According to optB88-vdW//rev-vdW-DF2, the surface reaction MoO2Cl_ads → MoOCl_ads + O_ads on single-crystal Mo(110) (remark: this method puts whole depositions too far uphill) has a ΔE_rxn (species adsorbed separately) of -0.64 eV. At the LAK on r2SCAN geometries level, an In atom (bonded to 5 O; 3.83 Å from the defect) at an O vacancy holding one H (charge +1; as H on metal; the missing O was bonded to 3 In; nearest metals In at 2.0 Å, In at 2.5 Å, Zn at 2.8 Å, In at 2.9 Å and In at 3.3 Å) in a-InGaZnO (In:Ga:Zn = 4:2:3) (remark: such values missed their lab check, which had only other elements; a learned potential made the glass) shows a ¹¹⁵In NMR quadrupolar coupling parameter C_Q of 350 MHz.